DFT results

Calculations on Be2N3P [No. 36] with r2SCAN, of the electrons alone, at long wavelengths yield a birefringence Δn of 0.050 and a n of 2.084.
Calculations on Zn8(NH2)8ClF7 [P1] with r²SCAN yield an εs of 4.7.
Calculations on the (10-11) surface plane of GeN3Ti4 [No. 194] with r2SCAN+rVV10 yield a surface energy σ of 2.15 J m-2.
With r2SCAN+rVV10, we obtain for the (100) surface of MgBe4Se5 [Cmc21] a surface energy σ of 0.58 J m-2.
With Boltzmann equation in PET-MAD, on a structure that the potential relaxed and DFT didn't, we obtain for Cd2HgSe4Zn [No. 115] (temperature: 300) a fractional contribution of the wave-like channel to κph at T = 300 K from the BTE using a machine-learning potential (MLP) of 8.08 %, a proportion of heat-carrying phonon scattering due to 4-phonon interactions at 300 K (Peierls-Boltzmann equation, machine-learning force field) of 25.7 %, a phonon mean free path at 50% cumulative lattice thermal conductivity at 300 K (BTE, machine-learning potential) of 9.1 nm, an aa component of the lattice thermal conductivity tensor at 300 K (phonon Boltzmann equation, ML interatomic potential) of 1.44 W m⁻¹ K⁻¹, a lattice thermal conductivity κb at 300 K from BTE calculations with an ML potential of 1.44 W m⁻¹ K⁻¹ and a c-axis lattice thermal conductivity at 300 K from the Boltzmann transport equation with a machine-learned potential of 0.79 W m⁻¹ K⁻¹.
With r2SCAN+rVV10, we obtain for AsPo2 [No. 14] a shear elastic modulus of 9 GPa and an elastic modulus (E) of 25 GPa.
With r²SCAN, we obtain for SrSiTeO6 [P312] a heat of formation of -2.32 eV per atom.
With r²SCAN, we obtain for the (311) surface plane of Co17P8 [No. 225] a surface energy σ of 2.02 J m-2.
Calculations on V2CH [No. 166] with r²SCAN yield a theoretical density of 5.66 g cm⁻³ and a DOS at the Fermi level of 0.528 per eV per atom.
With HSE, we obtain for FeGeSi [No. 64] a computed direct band gap of 1.28 eV.
With r2SCAN+rVV10, we obtain for the (40-1) surface plane of Nb2Ti [No. 11] a surface energy σ of 2.44 J m-2.
With vdW-DF-cx, we obtain for Cu2Ag2Sn [R-3m] a magnetic moment of 0.00 μB per atom.